Computed values

compound	space group	system	theory	remark	mean phonon-defect scattering rate at 2 THz (mass perturbation only) [ns⁻¹]	mean phonon-defect scattering rate at 3 THz (mass perturbation only) [ns⁻¹]	mean phonon-defect scattering rate at 4 THz (mass perturbation only) [ns⁻¹]	mean phonon-defect scattering rate at 6 THz (mass perturbation only) [ns⁻¹]	mean phonon-defect scattering rate at 8 THz (mass perturbation only) [ns⁻¹]	mean phonon-defect scattering rate at 12 THz (mass perturbation only) [ns⁻¹]
4H-SiC	P6₃mc, hexagonal	substitutional Ga on the C site, 4H, hex. C site, net charge -1, 1E+20 defects/cc, excl. free-carrier scattering	PBEsol (partly with r²SCAN force constants) + T-matrix and Boltzmann transport	the same calculation in r2SCAN missed its lab check on dopants that give free carriers	0.40	2.6	12	190	90	63